[r²SCAN + Boltzmann transport with a constant mean free path] Sc3OsC4 (No. 71), relaxed using the r2SCAN functional, a the shortest axis and c the longest (remark: this method missed its lab check; the mean Hall coefficient's sign depends on the scattering that is assumed; the bands' parts of the mean Hall coefficient nearly cancel, so unequal scattering could change even its sign; so anisotropic that a polycrystal's value can lie far from the mean): ordinary R_H at 295 K (H ∥ a, low-field limit, negative if electron-like) = -1.05 ×10⁻¹⁰ m³/C, ordinary Hall coefficient for B ∥ b and ω_cτ ≪ 1 at 295 K (R_H < 0 for electrons) = 1.95 ×10⁻¹⁰ m³/C, normal Hall coefficient at 295 K in a weak magnetic field parallel to c (negative for n-type conduction) = -1.97 ×10⁻¹⁰ m³/C, direction-averaged ordinary low-field Hall coefficient R_H at 295 K (negative for electrons) = -0.360 ×10⁻¹⁰ m³/C
[LAK on r²SCAN geometries] amorphous Ga-Zn mixed oxide with a molar Ga-to-Zn ratio of 5:1, Ga atom (bonded to 5 O; 3.92 Å from the defect) at an O vacancy holding one H (charge -1; as H on metal; the missing O was bonded to 2 Ga and 1 Zn; nearest metals Ga at 1.2 Å, Ga at 1.8 Å, Zn at 2.5 Å, Ga at 3.3 Å and Ga at 3.3 Å) (remark: such values missed their lab check; a learned potential made the glass; metals trap two of the electrons, and in HSE06 such forms are almost never as stable as charge +1; the sign means little, as η is near 1): C_Q(⁷¹Ga) = 9.1 MHz
[DFT (r2SCAN)] amorphous InGaZnO4 cooled from the melt at 270 K/ps, O atom (bonded to 1 In, 2 Ga and 1 Zn; 2.87 Å from the defect) at an O vacancy holding two H (charge +2; as one H on metal and a hydroxyl; the missing O was bonded to 1 In, 1 Ga and 2 Zn; nearest metals Ga at 1.8 Å, In at 2.1 Å, Zn at 2.4 Å, Zn at 2.5 Å and In at 3.5 Å) (remark: such values missed their lab check; a learned potential made the glass): ¹⁷O NMR quadrupolar coupling parameter C_Q = -1.73 MHz, asymmetry η_Q of the quadrupole coupling tensor = 0.33
[r²SCAN + T-matrix and Boltzmann transport] zincite (ZnO), As at the O position, charge q = 0, spin moment 1 μ_B, n_def = 1×10²⁰ cm⁻³, orientationally averaged (remark: this method missed its lab check; leaves out scattering by the defect's spin or reorientation): κ_L (300 K, boundary MFP 20 nm) = 8.37 W/mK, κ_L (300 K, boundary MFP 100 nm) = 13.5 W/mK, κ_L (300 K, boundary MFP 1000 nm) = 18.5 W/mK
[TASK on r²SCAN geometries] In2O3 in the Ia-3 structure with 2.08% substitution of O by H (9.5×10²⁰ cm⁻³), neutral dopants in a periodic supercell, undoped r2SCAN lattice parameters, without SOC (remark: not checked against measurements): number of conduction-band electrons per donor = 1
[ωB97X-D3(BJ)] gaseous RuClBr3, name: tribromochlororuthenium: Hirshfeld charge q(Ru) = 0.41 e, Hirshfeld charge q(Cl) = -0.13 e, Hirshfeld (stockholder) charge of each Br atom = -0.09 e
[DFT (r2SCAN)] TaAl3 (No. 139), D022 structure, in tension along [001], other stresses relaxed: volumetric strain at a tensile strain of 1% = 0.7 %, volumetric strain at a tensile strain of 2.5% = 1.8 %, volumetric strain at a tensile strain of 5% = 3.6 %, volumetric strain at a tensile strain of 7.5% = 5.6 %, volumetric strain at a tensile strain of 10% = 7.7 %, volumetric strain at a tensile strain of 12.5% = 9.8 %
[RPBE] fcc-Ir(111)/hcp-Re(0001)/fcc-Ir(111) with a 4-atomic-layer Re film, lowest layer first, largest strain 1%, close-packed atomic rows parallel, two aligned leads (remark: the same calculation in r2SCAN missed its lab check; an idealized interface): work of adhesion between the Re and the upper Ir = 5.28 J m⁻²
[PBEsol ΔSCF on r²SCAN+rVV10 geometries] bare Ru(0001), Al atom (in CH3Al; bonded to C, and to 3 Ru of the surface) of reacted AlHMe2 (split into CH4Al (on Ru) and CH3 (on Ru)), coverage 0.99 per nm² (remark: not checked against measurements; other products may be lower): core-level Al 2p3/2 binding-energy shift (relative to Al bonded to H and 2 C in gaseous AlHMe2, after adding the adsorbate-free surface's work function) = -2.32 eV
[scalar-relativistic r²SCAN] Ne–Se pair (neutral atoms, isolated), lowest-lying electronic state obtained: HOMO energy at 1.6 Å = -5.60 eV, HOMO energy at 1.8 Å = -5.83 eV, HOMO energy at 2 Å = -5.62 eV, HOMO energy at 2.2 Å = -5.73 eV, HOMO energy at 2.4 Å = -5.82 eV, HOMO energy at 2.6 Å = -5.88 eV
[optB88-vdW//rev-vdW-DF2] the reaction Mo(CH3)Br3* → MoBr3* + CH3* on Mo(110) (remark: the same calculation in rev-vdW-DF2 missed its lab check; the path may rise further; only an estimate, as no saddle converged; a reactant or product has no intact minimum; further bonds break past the saddle): activation energy from the adsorbed reactant = 0.06 eV
[transition-state theory on ωB97M-V//r²SCAN+rVV10] amorphous SiO2 with 4.1 OH per nm², reaction W(CO)6 → W(CO)5* + CO, 1.45 nm² cell, gas at 10 Pa (remark: r2SCAN+rVV10 missed its lab check on sticking probabilities; one patch of a glass that a learned potential made; the slab has a lower form): Arrhenius activation energy E_a with the adsorbed state as initial state, T = 250 °C = 1.19 eV, log k (base 10, k in s⁻¹) for the surface reaction from the adsorbed state at 250 °C = 1.8, log k_b (base 10, backward reaction, s⁻¹) at 250 °C = 8.2, log10 of the reaction probability at 250 °C = -9.3
[ωB97M-V//ωB97X-D3(BJ)] gaseous CClBr2, name: dibromochloromethyl radical: IE_ad = 7.84 eV
[ωB97M-V//ωB97X-D3(BJ)] gaseous TaBr, name: tantalum monobromide (remark: a ground state's spin is unsure): GS spin multiplicity = 3
[HSE06 on r²SCAN geometries] amorphous In-Ga-Zn oxide (In:Ga:Zn = 1:3:6), O atom (neighbours Ga at 1.89 Å (which has 4 O), Zn at 1.96 Å (4 O), Zn at 2.00 Å (4 O), Zn at 2.14 Å (4 O); 2.67 Å from the defect) at an O vacancy (charge +1; the missing O was bonded to 4 Zn; nearest metals Zn at 1.9 Å, Zn at 2.0 Å, Zn at 2.3 Å, Zn at 2.5 Å and Zn at 2.6 Å) (remark: not checked against measurements; a learned potential made the glass; it may ionize in a larger cell; this form is never the stable one in HSE06): oxygen-17 isotropic hyperfine coupling (HFC) = -61.9 MHz, ¹⁷O HFC tensor principal value of least magnitude = -56.1 MHz, ¹⁷O hyperfine principal value (intermediate in magnitude) = -56.6 MHz, largest-magnitude ¹⁷O A-tensor principal component = -73.1 MHz
[DFT (r2SCAN)] amorphous oxide with a metal composition of In:Ga:Zn = 1:1:4, 12 O atoms (those within 4 Å of the defect) at an O vacancy (charge 0; the missing O was bonded to 1 In, 1 Ga and 1 Zn; nearest metals In at 1.9 Å, Zn at 2.0 Å, Ga at 2.0 Å, Zn at 3.2 Å and Zn at 3.3 Å) (remark: not checked against measurements; a learned potential made the glass; it may ionize in a larger cell): initial-state ⟨E_B(defect) − E_B(no defect)⟩ for the O 1s level of the same atoms = 0.14 eV
[PBE0-D3(BJ)//ωB97X-D3(BJ)] gaseous nPr, name: propyl radical (remark: not checked against measurements): ionization energy without geometry relaxation = 8.41 eV, adiabatic IE with rearrangement upon ionization = 7.20 eV
[hybrid DFT (HSE06)] diamond cubic Si (Fd-3m), Al on Si's site next to interstitial O, in its lowest form at each charge (remark: it may have changed its form): charge transition level ε(+1/-1) relative to the VBM at -2% biaxial strain in the (001) plane, most favorable defect orientation = 0.367 eV, charge transition level ε(+1/-1) relative to the VBM at +2% biaxial strain in the (001) plane, most favorable defect orientation = 0.101 eV, Fermi level above E_V at which the stable charge state changes between +1 and -1, for the lowest-energy defect orientation at +1% strain under uniaxial stress along [110] = 0.199 eV
[rev-vdW-DF2] cyclo[C(CH2CH3)(SiCl)CHCHCHCH]/IrSi(011), Si-terminated (axes b < a < c): Bader charge on the adsorbate (net) = -0.60 e, adsorbate-induced work function change, one adsorbate per 1.57 nm² = -0.45 eV, highest adsorbate normal-mode frequency (harmonic approximation) = 3106 1/cm
[transition-state theory on ωB97M-V//r²SCAN+rVV10] a-Si3N4 slab terminated by NH2 (4.3 nm⁻²) and NH (4.3 nm⁻²), reaction N-H* + Ru(EtCp)2 → N-Ru(EtCp)* + EtCpH (Ru(EtCp)2 = bis(ethylcyclopentadienyl)ruthenium) at a full inhibitor layer of 2,2,6,6-tetramethyl-3,5-heptanedione (enol) (bound by Hthd + NH2* → C11H19O2* + NH3; 1.7 per nm²), less one molecule per cell,, surface cell area 1.16 nm², p = 10 Pa (remark: not checked against measurements; crowded by its periodic images; its edge-sharing tetrahedra may be unusually reactive; one patch of a glass that a learned potential made; the product can fall back, so it assumes a further step that takes 1 s; the reference layer relaxed to a lower form; the slab has a lower form; with estimated vibrations): log10 of the site-normalized net reaction rate in s⁻¹ at 150 °C, with competing channels neglected = -26.3, log10 of the site-normalized net reaction rate in s⁻¹ at 250 °C, with competing channels neglected = -21.2, log10 of the site-normalized net reaction rate in s⁻¹ at 350 °C, with competing channels neglected = -17.2
[DFT (r2SCAN)] amorphous In-Ga-Zn oxide (In:Ga:Zn = 2:1:1), In atom (with a share of the trapped electrons; neighbours O at 2.07, 2.11 and 2.20 Å; nearest metal Zn at 2.63 Å; 4.41 Å from the defect) at interstitial H (charge -1; as a hydroxyl; nearest metals In at 2.5 Å, Zn at 2.6 Å, Ga at 2.6 Å, In at 2.6 Å and In at 3.0 Å) (remark: such values missed their lab check, which had only other elements; a learned potential made the glass; it may ionize in a larger cell; metals trap two of the electrons, and in HSE06 such forms are almost never as stable as charge +1; includes a lasting rearrangement of the glass; the sign means little, as η is near 1): indium-115 quadrupolar coupling C_Q = 225 MHz, asymmetry η_Q of the quadrupole coupling tensor = 0.99
[hybrid DFT (HSE06)] monoclinic HfO2 (P21/c), Bi on Hf's site, net spin 1 μB at charge 0 and 0 μB at charge -1 (remark: one charge is never the lowest (negative U); such values missed their lab check): PL band width W(0 K) for electron capture by the 0 state = 0.59 eV
[ωB97M-V//ωB97X-D3(BJ)] gaseous PdF4, name: palladium tetrafluoride: weight of F-centered 2p orbitals in the relaxed anion's excess-electron orbital = 51 %, weight of Pd-centered 4d orbitals in the relaxed anion's excess-electron orbital = 48 %, root-mean-square (RMS) radius of the orbital occupied by the extra electron in the geometry-optimized anion = 1.6 Å
[DD-r²SCAN] cubic BAs, As antisite on the B site, lowest-energy configuration for each charge state (remark: not checked against measurements): trap level E_t − E_v (1+/0) = 1.26 eV, shift per unit pressure of the (+1/0) defect level measured from the valence band edge, E_T − E_V = 1 meV/GPa, pressure dependence of the (+1/0) level depth below E_C, d(E_C − E_T)/dP = -8 meV/GPa
[DFT (r2SCAN)] sapphire (Al2O3), interstitial H, charge -1, S6 symmetry, local vibrational mode: the 2nd highest of 2, a bend or wag of H across its bonds to Al and Al, 2-fold degenerate: fraction of the mode's kinetic energy localized on the defect's H atom = 0.94
[ωB97M-V/SMD//B3LYP-D4] F⁻-induced Si–Ge bond scission in the SiGe model cluster SiH2(OH)-Ge(GeH3)3 in water, associative attack at 1 molar etchant, with 3 more water molecules included explicitly (remark: this method missed its lab check; ωB97M-V's barriers for Ge and SiGe are far above those from measured etch rates): gas-phase electronic term ΔE‡_gas of the Gibbs energy of activation at 25 °C = -110.0 kJ/mol, contribution of implicit solvation to the free energy of activation at 25 °C = 87.8 kJ/mol, ΔZPVE term in ΔG‡ (25 °C) = 12.0 kJ/mol, thermal enthalpy term in the activation free energy at 25 °C = -2.8 kJ/mol, −TΔS‡ at 25 °C = 60.7 kJ/mol
[PBE0-D3(BJ)//ωB97X-D3(BJ)] the gas-phase ion-pair formation e⁻ + TaOF2 → TaF2⁺ + O⁻ + e⁻ (remark: not checked against measurements): 0 K thermochemical threshold energy = 14.53 eV
[transition-state theory on optB88-vdW//r²SCAN+rVV10] clean TiSi2(001) with the C54 structure, HfCl4 adsorbed on a full inhibitor layer of (dimethylamino)trimethylsilane (bound by SiMe3(NMe2) → SiC3H9* + C2H6N*; 1.3 per nm²), less one molecule per cell,, cell footprint 1.57 nm² (remark: not checked against measurements; its electronic state is in doubt; the slab has a lower form; with estimated vibrations): Arrhenius activation energy E_a,des for desorption of the intact molecule, T = 250 °C = 3.56 eV, log10 of the rate coefficient for molecular desorption in s⁻¹ at 150 °C = -24.7, log10 of the rate coefficient for molecular desorption in s⁻¹ at 250 °C = -16.6, log10 of the rate coefficient for molecular desorption in s⁻¹ at 350 °C = -11.1
[scalar-relativistic CCSD(T)] Be–N pair (neutral atoms, isolated), lowest electronic state found, classical scattering, repulsive part of the potential, vs. center-of-mass energy (remark: not checked against measurements): transport cross section at 100 eV = 0.997 Å², transport cross section at 300 eV = 0.419 Å², transport cross section at 1000 eV = 0.145 Å², transport cross section at 3000 eV = 0.0431 Å²
[DFT (r2SCAN)] Mo5Si3 (No. 140), vacancy on the Mo sublattice, site symmetry m.., multiplicity 16: Ω_rel (supercell size: 128 sites) = -3.5 Å3
[DFT (r2SCAN)] rock-salt LuTe (No. 225), cell and coordinates from the r²SCAN meta-GGA (remark: without dispersion, so weakly bound layers or chains may lie too far apart; the lattice has imaginary phonons at 295 K in one or more functionals): v_F (Fermi-surface average) = 8.80 ×10⁵ m/s
[HISS + transition-state theory with a kT/h prefactor] Si dangling bond back-bonded to two O atoms and one Si atom near the SiO2/Si0.75Ge0.25(110) interface (Si0.75Ge0.25 strained to Si), 1.4 Å into the amorphous SiO2 from interface 1, total charge 0, reaction: Si-H + H2O → Si-OH + H2 (remark: one path at one site in one model; the products have a lower arrangement; not checked against measurements): log10 k_r (s⁻¹, ZPE-corrected, T = 125 °C) = -11.9, log10 k_r (s⁻¹, ZPE-corrected, T = 400 °C) = -1.5